When a neutral Sb atom on Si's site in H-covered Si(001)-2×1, strained by −3.0% in its plane (2.22 nm² cell) is calculated with r2SCAN+rVV10 (remark: a state is metallic, and so sensitive to the k-mesh), the mean length of the Sb atom's bonds to the host (in the sixth atomic layer) is 2.53 Å and the mean length of the Sb atom's bonds to the host (in the ninth atomic layer) is 2.53 Å.
We ran r2SCAN+rVV10 on a neutral Sb atom on As's site in clean GaAs(001)-c(4×4)β (1.28 nm² cell) and found that its ⟨d(Sb–host)⟩ for the bonds of Sb in the top atomic layer is 2.70 angstrom, its mean length of the Sb atom's bonds to the host (in the second atomic layer (a fourfold site next to two anions)) is 2.66 Å, its mean length of the Sb atom's bonds to the host (in the second atomic layer (a threefold site next to one anion)) is 2.66 Å, its mean length of the Sb atom's bonds to the host (in the fourth atomic layer) is 2.62 Å, its mean Sb-host bond distance (Sb in the 6th atomic layer) is 2.58 angstrom and its mean length of the Sb atom's bonds to the host (in the eighth atomic layer) is 2.59 Å.